Calculated properties

According to PBEsol, the band of the O-H stretch of weakly hydrogen-bonded OH bonded to Si (the higher in wavenumber of 2 such; 2 modes per cell) at the reacting site before the step O-H* + Mo(NMe2)4 → O-Mo(NMe2)3* + HNMe2 on (101) surface of α-cristobalite SiO2 with 4.9 Q³ silanols/nm² (1.6 nm² cell) (remark: not checked against measurements) has an IR intensity per cell with the field normal to the surface of 2.6 km/mol. At the r2SCAN ΔSCF on r2SCAN+rVV10 geometries level, an N atom (bonded to 2 C and Ta; one of 4 alike) of intact adsorbed Ta(NMe2)5 on clean GaAs(110) slab (coverage 0.74 per nm²) (remark: not checked against measurements) shows a N 1s core-level shift vs. N bonded to 2 C and Ta in gas-phase Ta(NMe2)5, averaged over 5 such atoms of -0.03 eV, an initial-state effect on the N 1s CLBE shift, referenced to N bonded to 2 C and Ta in Ta(NMe2)5 vapor, mean over 5 such atoms of 1.33 eV and a screening part of the nitrogen 1s chemical shift, ref. N bound to 2 C and Ta in gaseous PDMAT, averaged over 5 such atoms of -1.36 eV. According to r2SCAN, a pair made of a Li-on-Al substitution and a Ga-on-Al substitution in w-aluminium nitride (charge -2, atom: Ga with 4 N at 1.88 to 1.98 Å, part of the defect) has a ground-state Bader charge of Ga of 1.59 e. According to r2SCAN ΔSCF on r2SCAN+rVV10 geometries, an N atom (in C6H14N; bonded to 2 C, and to 2 W of the surface) of the adsorbed product of the step SiH3(NiPr2) → SiH3* + NiPr2* on pristine W(110) (coverage 0.88 per nm²) (remark: not checked against measurements; the product may have lower forms) has a N 1s CLS (reference: N bonded to 2 C and Si in SiH3(NiPr2) gas, WF of the adsorbate-free surface added) of -0.40 eV, an initial-state part of the N 1s shift (relative to N bonded to 2 C and Si in gaseous SiH3(NiPr2), after adding the adsorbate-free surface's work function) of 2.41 eV and a final-state (screening) part of the N 1s shift (relative to N bonded to 2 C and Si in gaseous SiH3(NiPr2), after adding the adsorbate-free surface's work function) of -2.81 eV. According to HSE06, a pair made of a B vacancy defect and a C-on-B substitution in c-boron nitride (charge -1, spin 1/2, about Cs symmetry, nucleus: B with 4 N at 1.52 to 1.59 Å, 1.52 Å from the atom with the most spin, mean of 2 alike) (remark: in a test radical the isotropic part was over 25% off the all-electron value) has a boron-11 hyperfine tensor eigenvalue closest to zero of -12.6 MHz, a principal ¹¹B hyperfine coupling constant with the second-largest absolute value of -21.3 MHz, a largest-magnitude principal value of A(¹¹B) of -22.0 MHz and a core-polarization correction to the ¹¹B Fermi-contact hyperfine coupling of 1.98 MHz. At the HSE06 on r2SCAN geometries level, an In atom (with a share of the trapped electrons; neighbours O at 2.10, 2.13, 2.21 and 2.36 Å; nearest metal In at 2.86 Å; 2.94 Å from the defect) at interstitial H (charge -1; as a hydroxyl; nearest metals In at 2.6 Å, Zn at 2.6 Å, Zn at 2.6 Å, In at 2.7 Å and In at 2.8 Å) in amorphous In-Ga-Zn oxide (In:Ga:Zn = 2:1:2) (remark: such values missed their lab check, which had only other elements; a learned potential made the glass; it may ionize in a larger cell; metals trap two of the electrons, and in HSE06 such forms are almost never as stable as charge +1) shows a ¹¹⁵In NQCC (C_Q) of 182 MHz and an electric-field-gradient (EFG) asymmetry η of 0.12. At the LDA level, perovskite CaTiO3 with 1 Sc for Ti and 1 interstitial H in 8 formula units (lowest arrangement found, stress-free, space group P1) (remark: not checked against measurements) shows a computed band-gap energy of 2.3 eV. At the PBEsol level, (Be, Sn)-codoped GaN in the rocksalt structure (4.17% and 4.17% of cation sites, respectively) (stress-free, one quasi-random Ga44Be2Sn2N48 cell) (remark: the same calculation in r2SCAN+rVV10 missed its lab check) shows an E − Ewz of 825.4 meV per formula unit. According to ωB97X-D3(BJ), the activated complex through which RuH3(O)F and SiH4 exchange ligands in the gas phase to form RuH4(O) and SiH3F (singlet path) has a magnitude of ν_imag of 170 cm-1, a Ru···Si separation in the additional bonding contact between the reactants of 2.78 angstrom, a MBO(Ru–Si) for the additional bond between reactants 1 and 2 of 0.28 and a Σq_Hirshfeld (atoms of reactant 1) of 0.02 e. At the DD-PBE0 on HSE06 geometries level, a pair made of a Sc-on-Hf substitution and a La-on-Hf substitution in baddeleyite-type hafnium(IV) oxide (charge -1, spin 1/2, about C1 symmetry, nucleus: Sc with 7 O at 2.03 to 2.63 Å, part of the defect, 2.04 Å from the atom with the most spin) (remark: transition-metal guests' couplings missed their lab check; this charge is never the stable one) shows an a_iso(⁴⁵Sc) of -11.7 MHz and a b(⁴⁵Sc) (where A∥ = a + 2b) of 0.93 MHz. At the PW6B95-D3(BJ)//ωB97X-D3(BJ) level, gas-phase protolytic ligand exchange between Al(CH3)2Cl and CH3C(O)OH forming Al(CH3C(O)O)(CH3)2 and HCl (remark: the same calculation in ωB97M-V missed its lab check on activation energies) shows a ΔH‡(298 K) relative to separated reactants on the singlet surface of -21.6 kJ mol⁻¹. According to r2SCAN, an Ir atom inserted into amorphous Y2O3 (charge 0, mean over cells) (remark: a learned potential made the glass) has a q_Bader(Ir) at the migration saddle of -0.18 e, a M_tot at the migration TS of 1 μB, a nearest-neighbor distance of Ir at the transition state of migration of 1.94 angstrom and a strain energy of the glass at the transition state of migration of 2.34 eV. At the r2SCAN+rVV10 level, Pca2₁ HfO2 with 12.5% Ce on the cation sites ((001) film at -2% biaxial strain, one quasi-random Hf28Ce4O64 cell, lowest unconstrained path found for polarization reversal in 32 formula units) (remark: not checked against measurements) shows an energy barrier to polarisation reversal, ΔEb of 43.5 meV per formula unit. According to LDA, a bilayer of GaSe-type GaInS2 (S-In-Ga-S from the bottom) on SnS2 in AbC AccA stacking (sites lettered from the bottom, anions in capitals, strained to a common lattice) (remark: not checked against measurements) has a computed band-gap energy of 1.2 eV. At the HSE06 on r2SCAN geometries level, an O atom (bonded to 2 In and 1 Ga; 2.71 Å from the defect) at an O vacancy with one H 3.6 Å away (charge -1; as H on metal; the missing O was bonded to 2 In and 1 Zn; the metals nearest to the vacant site are Zn at 1.4 Å, Ga at 1.5 Å, In at 2.4 Å, Zn at 2.9 Å and Zn at 3.5 Å) in InGaZnO4 quenched into the amorphous state at 3 K ps⁻¹ (remark: such values missed their lab check; a learned potential made the glass; metals trap two of the electrons, and in HSE06 such forms are almost never as stable as charge +1) shows a C_Q(¹⁷O) of 6.11 MHz. According to ωB97M-V//r2SCAN+rVV10, the reaction Si2H6(g) + H* → Si2H5* + H2(g) (exchange with a surface group; the molecule's Si atom gives one of its own H atoms to the leaving group, and takes the surface's) at a surface Ge atom on H-passivated Ge(110) (1.36 nm² cell) (remark: not checked against measurements) has an activation energy from the adsorbed state of 2.20 eV, a TS energy vs. separated reactants of 1.91 eV, a reverse barrier height with respect to the products in their adsorbed state of 2.30 eV and an overall barrier height, largest energy difference between any state and a later, higher one, counting desorption of 2.20 eV. At the r2SCAN ΔSCF on HSE06 geometries level, a Zr atom (bonded to 7 O at 2.10 to 2.35 Å; 3.8 Å from the defect's centre; 1.3 Å into the orthorhombic Hf0.5Zr0.5O2 from the interface) at an O vacancy with added N (charge +5; 1.4 Å into the amorphous SiO2 from the interface) in a stack of layer of (100)-oriented o-Hf0.5Zr0.5O2 with an amorphous SiO2 underlayer (remark: atoms' shifts narrowly missed their lab check; one small model of the interface; the alloy is an ordered stand-in; includes a wider rearrangement of the stack; atoms move off their sites; a final state kept from drawing electrons into an empty level) shows a Zr 3d core-level shift vs. the average line in pristine orthorhombic Hf0.5Zr0.5O2 of 1.41 eV. At the r2SCAN level, Zn2SnO4 (P4122) with In on 3.12% of the Zn sites (7.7×10²⁰ cm⁻³) (periodic array of neutral dopants, site beside 6 O, at the undoped r2SCAN lattice, site symmetry 2, no spin-orbit coupling) (remark: not checked against measurements; another form is close in energy, and other methods may prefer it) shows a rigid-band Fermi level above the CBM of the pristine host at the same electron density of 0.966 eV and a Fermi-level DOS of the undoped crystal in the rigid-band approximation (RBA) at the same electron density n of 1.5e+21 per eV per cm³. At the r2SCAN+rVV10 level, the reaction BH2* → BH* + H* (decomposition of an adsorbed fragment; the group's H moves to a surface C atom that is bonded to its site) at two bonded surface atoms (C-BH2 and bare C) on otherwise H-terminated C(110) diamond surface (1.07 nm² cell) (remark: not checked against measurements; other bonds change too; the surface rearranged as it relaxed) shows a reaction energy of 0.21 eV. According to HSE06, Mg on Ga's site next to P on N's site in wurtzite GaN in P63mc (in its lowest form at each charge) (remark: the pair may not be bound; not checked against measurements) has a lowest principal value of the defect elastic dipole, q = -1, Fermi energy at the valence-band maximum (expansion positive) of 19.9 eV, an elastic dipole tensor, middle principal component, q = -1, EF at VBM, positive if the defect expands the lattice of 21.2 eV and a P_max(q = -1, EF = E_VBM), largest eigenvalue of the elastic dipole tensor (positive = expansion) of 21.2 eV. According to RPBE//rev-vdW-DF2, the reaction AlH3(N(CH3)3)* → AlH3* + N(CH3)3* on Al/Ni-terminated NiAl(110) precovered with 0.6 iPr-amd per nm² (1.64 nm² cell, iPr-amd: N,N'-diisopropylacetamidinate) (remark: only an estimate, as no saddle converged; the clean surface's cell may differ in width; the clean surface's value is doubtful) has a ΔEa,app (covered − clean), with gas-phase reference states of 0.15 eV. According to G0W0@ωB97X-D3(BJ)//ωB97X-D3(BJ), gaseous ZnEt2(NCMe) (name: (acetonitrile)diethylzinc) (remark: not checked against measurements) has an EB of occupied level 14 (numbered from the HOMO, degenerate levels grouped) of 15.4 eV, an EB of occupied level 15 (numbered from the HOMO, degenerate levels grouped) of 15.7 eV, an EB of occupied level 16 (numbered from the HOMO, degenerate levels grouped) of 16.7 eV, an EB of occupied level 17 (numbered from the HOMO, degenerate levels grouped) of 18.1 eV, an EB of occupied level 18 (numbered from the HOMO, degenerate levels grouped) of 19.0 eV and an EB of occupied level 19 (numbered from the HOMO, degenerate levels grouped) of 19.2 eV. According to r2SCAN+rVV10, the reaction WF6 → WF5* + F* (dissociative adsorption) on monolayer MoS2, with one top S in 16 missing (1.40 nm² cell) (remark: the saddle covers only part of the step) has a d(W–S) at the TS (bond formed) of 3.83 angstrom, a d(F–Mo) at the TS (bond formed) of 2.23 angstrom, a R(W-F) in the transition-state geometry, bond broken of 2.70 angstrom and a lower bound on the imaginary vibrational wavenumber of the transition state of 44 cm-1. According to r2SCAN with half a core hole, an O atom (neighbours Ga at 1.89 Å (which has 5 O), In at 2.12 Å (5 O), In at 2.34 Å (6 O), In at 2.42 Å (4 O); 2.52 Å from the defect) at an O vacancy (charge 0; the missing O was bonded to 2 In, 1 Ga and 1 Zn; nearest metals In at 1.9 Å, Ga at 2.2 Å, Zn at 2.4 Å, In at 2.8 Å and Ga at 3.5 Å) in a-In–Ga–Zn–O with cation ratio In:Ga:Zn = 2:3:1 (1 eV broadening, energy scale calibrated to ZnO's measured peak) (remark: not checked against measurements; a learned potential made the glass) has an absolute height of the 1st of 4 peaks in the oxygen K-edge absorption spectrum of 1.12 Mb, an O K-edge absorption cross section at the 2nd of 4 peaks of 1.20 Mb, a peak absorption cross section σ_peak at the oxygen K edge (3rd peak out of 4) of 0.81 Mb and an O K-edge absorption cross section at the 4th of 4 peaks of 0.45 Mb.